## Mn2ZrTiO6 (R3), Va_Zr^0, supercell size: 40 atoms
PBEsol results
remark: doubtful
largest atomic spin magnetic moment: 3.770 μ_B

## C15b ZrNi5
r²SCAN results
largest atomic spin magnetic moment: 0.670 μ_B

## ScBi2FeO6 (R3)
HSE06 results
remark: not the ground state
largest atomic spin magnetic moment: 4.194 μ_B

## LiCoF4 (P21/c), (010) surface, 9.6 Å film
PBE results
remark: not the ground state
largest atomic spin magnetic moment: 3.099 μ_B

## L12 Ni3Fe (Pm-3m), (111) surface, 8.2 Å film
LDA results
largest atomic spin magnetic moment: 2.854 μ_B

## NbVO4 (Cmmm)
r²SCAN results
largest atomic spin magnetic moment: 1.775 μ_B

## Nb2ZrTiO8 (I4/mmm)
r²SCAN results
largest atomic spin magnetic moment: 0.779 μ_B

## ilmenite-type manganese metastannate (R-3), Nb_Sn, 1 out of 8
r²SCAN+rVV10 results
largest atomic spin magnetic moment: 4.155 μ_B